First-principles data

compound & space group & functional & result \\
\hline
Ba$_{2}$CuO$_{6}$Te & I4/mmm, No. 139 & r2SCAN+U & mean local plus induced spin moment per Cu atom 1 μ_B \\
Ba$_{4}$MnO$_{8}$Ru & Cmmm, No. 65 & r2SCAN+U & mean local plus induced spin moment per Mn atom 4 μ_B; mean local plus induced spin moment per Ru atom 3 μ_B \\
Cs2MgMnCl6 & Fm-3m & r2SCAN+U+rVV10 & mean local plus induced spin moment per Mn atom 5 μ_B \\
SrCr(AsO4)2 & C2/m & r2SCAN+U & mean local plus induced spin moment per Cr atom 2 μ_B \\